Calculations on the etch step (*O)2SiF2 + HF(g) → (*O)SiF3 + *OH (HF breaking the Si-O back bond, with a neighbouring group of the surface as the proton's relay; once the site has reacted with 1 HF) on OH-terminated α-cristobalite SiO<sub>2</sub>(101) (4.9 single silanols/nm²) (1.63 nm² surface cell) with r2SCAN+rVV10 yield a lower bound on the imaginary frequency of the transition state of 342 cm-1.
Calculations on the etch step PF3(g) → F (on 1 Si) + PF2 (on 1 Si) (PF3 breaking its P-F bond) on (100)-oriented silicon with a bare surface of tilted dimers in p(2×2) periodicity (1.18 nm² surface cell) with r2SCAN+rVV10 (remark: so low a frequency is only rough) yield a lower bound on the imaginary frequency of the transition state of 109 cm-1.
Calculations on the reaction N-SiH2I* + H → N-SiH2* + HI (ligand's removal by a hydrogen atom; following N-H* + SiH2I2 → N-SiH2I* + HI; the grafted Si is bonded to one NH of the surface) on (0001)-oriented beta-Si<sub>3</sub>N<sub>4</sub> with surface concentrations of 6.0 NH<sub>2</sub>/nm2 and 6.0 NH/nm2 (1.50 nm² supercell) with r2SCAN+rVV10 (remark: the saddle may be that of another motion; so low a frequency is only rough) yield a lower bound on the imaginary frequency of the transition state of 23 cm-1.
With r2SCAN+rVV10, we obtain for the etch step (*Ge)3GeF + HF(g) + H2O(g) → (*Ge)2GeF2 + *GeH + H2O(g) (HF breaking the Ge-Ge back bond, with H2O as the proton's relay) on (111) surface of germanium with every outermost atom terminated by a single hydrogen atom (1.25 nm² surface cell) a lower bound on the imaginary frequency of the transition state of 953 cm-1.
Calculations on the etch step *Al + *OH + HF(g) + H2O(g) → *Al-F + H2O(g) + H2O(g) (HF turning OH into H2O, with H2O as the proton's relay) on amorphous Al<sub>2</sub>O<sub>3</sub> surface bearing 7.2 OH per square nanometre (1.11 nm² surface cell) with r2SCAN+rVV10 (remark: one patch of a glass that a learned potential made; the surface is metastable, as it has a lower form) yield a lower bound on the imaginary frequency of the transition state of 72 cm-1.
With r2SCAN+rVV10, we obtain for the etch step (*Ge)(*GeH)(*Si)Si(OH) + H2O(g) → (*Ge)(*Si)Si(OH)2 + *GeH2 (H2O breaking the Si-Ge dimer bond) on Si0.5Ge0.5(100)-(2×1), with one H on each dimer atom (at the Si that starts bonded to O at 1.66, Si at 2.36, Ge at 2.40 and Ge at 2.46 Å, whose 2.46 Å bond breaks, 1.22 nm² cell) (remark: one random arrangement of the alloy; so low a frequency is only rough) a lower bound on the imaginary frequency of the transition state of 175 cm-1.
With r2SCAN+rVV10, we obtain for the etch step (*NH)(*O)SiF2 + HF(g) + HF(g) → (*O)SiF3···*NH2 + HF(g) (HF adding across the Si-N back bond, with a second HF as the proton's relay; once the site has reacted with 1 HF) on amorphous Si2N2O with 1.7 NH2, 3.4 OH and 3.4 NH per nm² (at the Si that starts bonded to F at 1.58, F at 1.60, O at 1.62 and N at 1.68 Å, 1.18 nm² cell) (remark: one patch of a glass that a learned potential made; one site of one small amorphous model; the surface is metastable, as it has a lower form; so low a frequency is only rough) a lower bound on the imaginary frequency of the transition state of 85 cm-1.